Calculated properties

- amorphous InGaZnO4, Zn atom (bonded to 4 O; 3.94 Å from the defect) at an O vacancy (charge +2; the missing O was bonded to 1 Ga and 2 Zn; nearest metals Zn at 2.3 Å, Zn at 3.0 Å, Ga at 3.4 Å, Zn at 3.5 Å and Ga at 3.6 Å): r2SCAN (remark: such values missed their lab check; a learned potential made the glass; includes a lasting rearrangement of the glass; the sign means little, as η is near 1) ⁶⁷Zn quadrupolar coupling constant C_Q 24.1 MHz, electric field gradient asymmetry parameter 1
- β-Si3N4 (P63/m), Mg on Si's site next to P on Si's site, charge -1, atom: N with 1 P at 1.57 Å, 1 Si at 1.70 Å and 1 Mg at 1.98 Å, 1.6 Å from the defect: HSE06 ΔSCF on r²SCAN geometries (remark: such values missed their lab check) N 1s binding energy shift with respect to the corresponding site in the pristine bulk -0.95 eV, ΔEB(N 1s) relative to the perfect-crystal N site average -0.85 eV
- CH2C(C)CH2(a) → CH2C(C)CH(a) + H(a) on the Ru(0001) facet: RPBE//rev-vdW-DF2 intrinsic activation energy of the surface step, from the adsorbed reactant 0.72 eV
- SnMe4 adsorbed on bare Cu(111), coverage 1.14 per nm², intact: rev-vdW-DF2 (remark: the same calculation in r2SCAN+rVV10 missed its lab check) energy of adsorption, negative when adsorption is favorable -0.40 eV
- SiI2OC(CH3)(CHC(CH3)(O)) adsorbate on the Si-terminated (111) surface of CoSi2: RPBE//rev-vdW-DF2 (remark: the same calculation in rev-vdW-DF2 missed its lab check) formation energy with respect to gaseous CH4, H2O, SiH4, HI and H2 4.69 eV
- aqueous cleavage of the Si-N bond of SiF3-NHSiH3 (a cluster model of silicon nitride) by NH2OH (by its O), 3 further explicit waters, etchant at 1 mol/L, associative path: LC-ωPBE-D3(BJ)/SMD//B3LYP-D4 (remark: this method missed its lab check; no saddle was found, so a constrained structure stands in for it) first transition-state free energy referenced to the reactants at infinite separation (silicon–oxygen bond formation, 25 °C) 25.8 kJ mol⁻¹
- HfO2 (hafnium oxide) (P4_2/nmc), Ni_i defect: G₀W₀@r²SCAN + r²SCAN relaxation energies (remark: a lower state may be missing; less sure for a partly filled d or f shell; the host's gap may be too narrow; not converged with the cell's size; not checked against measurements) (0/-2) thermodynamic transition level above the valence band edge 5.19 eV
- gaseous AlCl(AsH3), name: (arsine)chloroaluminium: r²SCAN-D4//ωB97X-D3(BJ) (remark: not checked against measurements) IP_vert 8.16 eV, adiabatic ionization energy 7.41 eV, EA (adiabatic) 0.54 eV, anion vertical detachment energy 0.77 eV